DFT results

clean germanium (001) surface with a 2×1 reconstruction, reaction Al(CH3)3(g) → Al(CH3)2* + CH3* (dissociative adsorption; the two halves go to the two atoms of one dimer) at whichever two nearby dimer atoms give the lowest path (bare Ge and bare Ge), 2.56 nm² cell
functional: rev-vdW-DF2//r2SCAN+rVV10
remark: not checked against measurements
energy of reaction, from isolated reactants to product: -1.54 eV